{"compound": "tetragonal CoCu5", "space_group": "#123", "method": "EAM (force field)", "Hill shear modulus [GPa]": 51.77, "Hill-averaged Young's modulus [GPa]": 137.5, "c11 [GPa]": 230.7, "c12 [GPa]": 61.42, "c13 [GPa]": 113.5, "c33 [GPa]": 160.8}
{"compound": "tetragonal NiPd5Si3", "space_group": "#119", "system": "-0.5% [100] uniaxial strain", "method": "HSEsol", "density of states within about 0.2 eV of the Fermi energy [states/eV per atom]": 0.333, "energy relative to the unstrained structure [meV/atom]": 0.203, "uniaxial stress (tension positive) [GPa]": -0.899}
{"compound": "hexagonal Ca3Ga3Ge2Pd", "space_group": "#189", "system": "biaxial ε∥ = +1%, (0001) plane", "method": "PBEsol", "density of states within about 0.2 eV of the Fermi energy [states/eV per atom]": 0.305, "energy relative to the unstrained structure [meV/atom]": 1.185, "average in-plane stress (tensile positive) [GPa]": 1.216}
{"compound": "monoclinic AsOsSe", "space_group": "#14", "method": "PBEsol", "hole eff. mass (directional harmonic avg.) [mₑ]": 1.150}
{"compound": "Pt2In3", "space_group": "P-3m1", "system": "-4.5% uniaxial strain along [0001], other dimensions held", "method": "PBEsol", "density of states within about 0.2 eV of the Fermi energy [states/eV per atom]": 0.227, "energy relative to the unstrained structure [meV/atom]": 32.67, "uniaxial stress (tension positive) [GPa]": -12.60}
{"compound": "Li2RaGeSe4", "space_group": "I-42m", "system": "-0.8% uniaxial strain along [100]", "method": "r2SCAN", "hole eff. mass (directional harmonic avg.) [mₑ]": 0.863, "energy relative to the unstrained structure [meV/atom]": 0.113, "uniaxial stress (tension positive) [GPa]": -0.311}
{"compound": "C16H4Cl4N4", "space_group": "P-1", "system": "+1% biaxial strain in the (001) plane, other dimensions held", "method": "rVV10", "remark": "doubtful", "hole eff. mass (directional harmonic avg.) [mₑ]": 1.309}
{"compound": "orthorhombic iodine(V) fluoride", "space_group": "#36", "system": "P = 3 GPa", "method": "rev-vdW-DF2", "theoretical electronic band gap [eV]": 3.96}